Computed values

InGaSeTe (P3m1), +1.8% shear strain between [11-20] and [1-100]
functional: PET-OMat-S+D3(BJ) (machine-learned potential)
strain energy per atom: 0.651 meV per atom
shear stress: 0.396 GPa

orthorhombic PbCl₂, +4.5% biaxial strain in the (001) plane, other dimensions held
functional: r2SCAN meta-GGA
strain energy per atom: 18.67 meV per atom
avg. in-plane stress (+ = tension): 2.402 GPa

Mo₂Fe (Fmmm), +3% uniaxial strain along [001]
functional: PET-OMat-S (machine-learned potential)
strain energy per atom: 7.064 meV per atom
longitudinal stress in uniaxial tension (+) or compression (−): 5.481 GPa

CuPt-ordered InP₀.₅As₀.₅, +2% biaxial strain in the (0001) plane
functional: DFT (PBEsol)
strain energy per atom: 7.411 meV per atom
avg. in-plane stress (+ = tension): 2.370 GPa

Ge2Si3 (R3m), +3% biaxial strain in the (0001) plane, other dimensions held
functional: PET-OMat-S (machine-learned potential)
strain energy per atom: 21.95 meV per atom
avg. in-plane stress (+ = tension): 5.041 GPa

Mn₂ZrTiO₆ (R3), -1.5% biaxial strain in the (0001) plane
functional: DFT (PBE)
remark: doubtful: it includes the strain energy of another functional's geometry
strain energy per atom: 24.42 meV per atom

Sc₂InN₃ (Immm), -2.4% uniaxial strain along [100]
functional: SevenNet-l3i5 (machine-learned potential)
strain energy per atom: 6.585 meV per atom
longitudinal stress in uniaxial tension (+) or compression (−): -7.362 GPa

A-type Y2O3 (P-3m1), +1.5% shear strain between [11-20] and [0001]
functional: DFT-LDA
strain energy per atom: 0.881 meV per atom
shear stress: 1.465 GPa

CoPdSi₂ (P2₁), -1.6% biaxial strain in the (001) plane
functional: PET-OMat-S (machine-learned potential)
strain energy per atom: 3.585 meV per atom
avg. in-plane stress (+ = tension): -2.753 GPa

rutile SnO₂ (P4₂/mnm), +3% biaxial strain in the (001) plane, other dimensions held
functional: DFT (PBEsol)
strain energy per atom: 23.14 meV per atom
avg. in-plane stress (+ = tension): 9.643 GPa

MgSO (R3m), +1.6% biaxial strain in the (0001) plane
functional: DFT (PBEsol)
strain energy per atom: 3.128 meV per atom
avg. in-plane stress (+ = tension): 2.267 GPa

LaBiAl₂O₆ (R32), +2.25% shear strain between [1-100] and [0001]
functional: MACE-MPA-0+D3(BJ) (machine-learned potential)
remark: doubtful: the cells may differ in a second way, such as a distortion that only some of them made, so their differences needn't come from the stated change
strain energy per atom: -0.816 meV per atom
shear stress: 1.460 GPa

ordered Zn₀.₅Cd₀.₅Te (P4̄m2), +2.4% biaxial strain in the (001) plane
functional: r2SCAN meta-GGA
strain energy per atom: 5.555 meV per atom
avg. in-plane stress (+ = tension): 1.182 GPa

ordered Ge₀.₂₅Si₀.₇₅O₂ (C2), +1% biaxial strain in the (100) plane
functional: PET-OMat-S+D3(BJ) (machine-learned potential)
strain energy per atom: 0.408 meV per atom
avg. in-plane stress (+ = tension): 0.448 GPa

cubic MgO₂, -0.5% biaxial strain in the (110) plane
functional: DFT-LDA
strain energy per atom: 0.563 meV per atom
avg. in-plane stress (+ = tension): -1.539 GPa

SnGeSb4Te8 (C2/m), -2.4% biaxial strain in the (100) plane
functional: MACE-MPA-0 (machine-learned potential)
strain energy per atom: 4.641 meV per atom
avg. in-plane stress (+ = tension): -0.994 GPa